HISS predicts that a two-dimensional (2D) nanosheet of monoclinic V2MgO2F8 (space group C2/m, no. 12) (3 layers) has a calculated bandgap of 6.42 eV.

HSE06 hybrid DFT gives a (110) film of NbPt4Pd2 (about 11 Å thick (on the ordered crystal's own axes), with Zn for the outermost Pd) a work function φ of 4.97 eV.

AM05 gives trigonal BiCdKCl6 (space group P312, no. 149) (remark: doubtful: it includes the strain energy of another functional's geometry) a heat of formation of -1.30 eV/atom.

HISS gives AlB5N6 (space group C2) a calculated bandgap of 5.86 eV.

PET-OMAD-S (machine-learned potential) predicts that orthorhombic WHfAs2 (space group Pmc21, no. 26) has an average volume per atom of 17.7 Å³/atom.

HSE06 hybrid DFT predicts that Ru substituting for Ge in Sr2GeO4 (space group P21/c) (1 in 4) (remark: doubtful) has a calculated largest spacing between adjacent energy levels near the Fermi level of 2.682 eV.

r2SCAN meta-GGA gives the Ge_Bi defect in cubic BiPdTi6 (space group Pm-3, no. 200) (1 in 4) an energy of substitution of -1.30 eV.

DFT (PBEsol) predicts that the Sb_Au× defect in cubic AuSb (space group Fm-3m, no. 225) (32-atom cell) (remark: doubtful) has a density of states within about 0.4 eV of the Fermi energy of 0.509 states/eV per atom.